Computed values

| formula | symmetry | system | measured | functional | remark | result |
|---|---|---|---|---|---|---|
| Mg3Sc4Rh | P4/mmm | (110) surface, 9.2 Å film | - | r2SCAN | doubtful | magnetic moment 0.20 Bohr magnetons per atom |
| Hf2Ta5MoC6 | P1 | - | - | AM05 | - | DOS near EF (about ±0.4 eV) 0.293 states/eV per atom |
| MoCoGa | I4mm | - | - | r2SCAN+rVV10 | - | DOS near EF (about ±0.2 eV) 0.559 states/eV per atom; avg. Fermi velocity vF 3.837 10⁵ m/s; electron spin polarization in an energy window around EF 3.04 %; maximum local spin moment 0.939 Bohr magnetons |
| K2NbRuO6 | Fm-3m | neutral Nb vacancy, 40-atom cell, from the pure elements | - | mBEEF | doubtful: it includes the strain energy of another functional's geometry | energy of formation 9.51 eV |
| Ni4Au2Sn7(100) slab | C2/m | 6.6 Å thick layer | - | WC | - | work function Φ 4.47 eV |
| LuAlH6 | Fm-3m | - | - | r2SCAN | - | E_f -0.17 eV per atom |
| La2Rh4NiAs3 | C222 | Ru_Rh (site 2 of 3), 1 out of 12 | - | BEEF-vdW | - | DOS near EF (about ±0.4 eV) 0.771 states/eV per atom; electron spin polarization in an energy window around EF -7.60 %; net spin magnetisation per cell 1.402 Bohr magnetons; maximum local spin moment 0.332 Bohr magnetons |
| ZnSe(100) slab | Pmmn | 8.0 Å thick layer | ZnSe (cubic, F-43m): electron affinity 4.09 eV | HSE06 | - | E_vac − E_CBM 3.60 eV |
| ScRhAu2 | I-4m2 | Pd_Au (site 2 of 2), 1 out of 16 | - | PBEsol | - | DOS near EF (about ±0.4 eV) 0.530 states/eV per atom |
| Cr4Al | - | (110) film, about 9 Å thick ({310} on the underlying cubic axes) | - | rev-vdW-DF2 | - | DOS near EF (about ±0.2 eV) 0.752 states/eV per atom |
| SnAsSe3 | R3m | two-dimensional structure, 1 ML | - | rev-vdW-DF2 | - | work function Φ 5.33 eV |
| Ir | - | film with its surfaces parallel to the (0001) planes, approximately 13 Å thick, with Pt on the outermost Ir sites | - | HISS+SOC | - | calculated Eg 0.00 eV |
| SrBi2O4 | R-3m | Sn_Bi, 1 out of 8 | - | r2SCAN+rVV10 | doubtful: the moment doesn't fit the electron count, so bands are partly filled on this k-mesh | net spin magnetisation per cell 0.556 Bohr magnetons; maximum local spin moment 0.044 Bohr magnetons |
| NpB2 | P6/mmm | neutral H interstitial, 24-atom cell, B-rich | - | r2SCAN | doubtful | energy of formation 0.47 eV |
| Nb5C2 | P-1 | neutral V_Nb (site 1 of 3), carbon-rich, 28 atoms/cell | - | HSE06 | doubtful: it includes the strain energy of another functional's geometry | energy of formation 3.86 eV |
| ordered In0.4Al0.6P0.6As0.4(100) slab | Imm2 | 8.1 Å thick layer | - | r2SCAN+D3(BJ)-ATM | - | E_vac − E_CBM 4.06 eV |